Calculated properties

diamond cubic Si (Fd-3m), Al on Si's site, in the growth that favours it most, with chemical potentials relative to the elements of 0 eV for Al and 0 eV for Si
functional: r2SCAN with HSE06 band edges
remark: not checked against measurements
defect formation energy of the 0 charge state for E$_{F}$ at the valence band edge: 1.29 eV
defect formation energy of the -1 charge state for E$_{F}$ at the valence band edge: 1.43 eV
defect formation energy at mid-gap: 0.86 eV

HfSiO$_{4}$ (I4$_{1}$/amd), tungsten interstitial defect, each chemical potential set to the energy per atom of the pure element
functional: HSE06 hybrid DFT
remark: a lower state may be missing; an unsure finite-size correction; a hybrid suits this metal reservoir poorly; not checked against measurements
defect formation energy of the +6 charge state for E$_{F}$ at the valence band edge: -9.83 eV

α-quartz GeO$_{2}$, magnesium interstitial defect, growth conditions chosen to minimise the dopant's formation energy, Mg chemical potential -3.84 eV referenced to the element
functional: r2SCAN with HSE06 band edges
remark: a lower state may be missing; not checked against measurements
defect formation energy of the +2 charge state for E$_{F}$ at the valence band edge: -5.45 eV
defect formation energy of the 0 charge state for E$_{F}$ at the valence band edge: 2.48 eV
defect formation energy at mid-gap: 0.04 eV

YAG (Y$_{3}$Al$_{5}$O$_{12}$), phosphorus interstitial defect, each chemical potential set to the energy per atom of the pure element
functional: HSE06 hybrid DFT
remark: a lower state may be missing; an unsure finite-size correction; not checked against measurements
defect formation energy of the +5 charge state for E$_{F}$ at the valence band edge: -9.78 eV

hexagonal La2O3 (P-3m1), interstitial Na, in the growth that favours it most, with chemical potentials relative to the elements of 0 eV for Na
functional: r2SCAN with HSE06 band edges
remark: a lower state may be missing; not checked against measurements
defect formation energy of the +1 charge state for E$_{F}$ at the valence band edge: -2.06 eV
defect formation energy at mid-gap: 0.58 eV

rutile SnO2 (P42/mnm), La on Sn's site, in the growth that favours it most, with chemical potentials relative to the elements of -8.19 eV for La and -3.41 eV for Sn
functional: r2SCAN with HSE06 band edges
remark: not checked against measurements
defect formation energy of the +1 charge state for E$_{F}$ at the valence band edge: 4.26 eV
defect formation energy of the -1 charge state for E$_{F}$ at the valence band edge: 5.17 eV
defect formation energy at mid-gap: 3.74 eV

wurtzite AlN (P6$_{3}$mc), sodium-on-aluminum substitution, dopant-favourable growth limit, (Δμ_Na, Δμ_Al) = (0, -2.23) eV with respect to the elements
functional: r2SCAN with HSE06 band edges
remark: not converged with the cell's size; not checked against measurements
defect formation energy of the -2 charge state for E$_{F}$ at the valence band edge: 8.91 eV
defect formation energy at mid-gap: 3.32 eV

ZnInGaO$_{4}$ (R3m), titanium-on-gallium substitution, dopant-favourable growth limit, (Δμ_Ti, Δμ_Ga) = (-3.92, -0.8) eV with respect to the elements
functional: r2SCAN with HSE06 band edges + a hydrogenic model with r2SCAN's band mass
remark: not checked against measurements
defect formation energy of the 0 charge state for E$_{F}$ at the valence band edge: 0.33 eV

periclase (MgO), copper-on-magnesium substitution, dopant-favourable growth limit, (Δμ_Cu, Δμ_Mg) = (-0.47, -4.85) eV with respect to the elements
functional: r2SCAN with HSE06 band edges
remark: the defect may not keep this charge in a larger cell; an unsure finite-size correction; not checked against measurements
defect formation energy of the +3 charge state for E$_{F}$ at the valence band edge: -1.03 eV

zinc-blende InP (F-43m), interstitial Ni, in the growth that favours it most, with chemical potentials relative to the elements of -0.51 eV for Ni
functional: r2SCAN+rVV10 with HSE06 band edges
remark: a lower state may be missing; not checked against measurements
defect formation energy of the +2 charge state for E$_{F}$ at the valence band edge: 1.30 eV
defect formation energy of the +1 charge state for E$_{F}$ at the valence band edge: 1.23 eV
defect formation energy of the 0 charge state for E$_{F}$ at the valence band edge: 1.89 eV
defect formation energy at mid-gap: 1.89 eV

tetragonal perovskite PbTiO$_{3}$, phosphorus-on-oxygen substitution, Wyckoff 1b site with 1 Ti neighbours, mean distance 1.76 Å, under the most favourable growth conditions, Δμ_P = -2.64 eV and Δμ_O = -2.69 eV relative to the elemental phases
functional: r2SCAN with HSE06 band edges
remark: an unsure finite-size correction; not checked against measurements
defect formation energy of the +5 charge state for E$_{F}$ at the valence band edge: -2.04 eV

monoclinic HfO2 (P21/c), Ce on Hf's site, in the growth that favours it most, with chemical potentials relative to the elements of -5 eV for Ce and -5.23 eV for Hf
functional: r2SCAN with HSE06 band edges
remark: not checked against measurements
defect formation energy of the 0 charge state for E$_{F}$ at the valence band edge: 0.95 eV
defect formation energy of the -1 charge state for E$_{F}$ at the valence band edge: 4.69 eV
defect formation energy at mid-gap: 0.95 eV